Calculated properties

compound	functional	log10 of the forward rate coefficient in s⁻¹ at 200 °C	log10 of the forward rate coefficient in s⁻¹ at 300 °C	log10 of the forward rate coefficient in s⁻¹ at 400 °C	log10 of the reverse rate constant in s⁻¹ at 300 °C, per site at unit coverages
the reaction CH2N* → HCN* + H* on Al-terminated γ-TiAl(110)	harmonic transition-state theory on RPBE//rev-vdW-DF2	6.1	7.3	8.2	6.3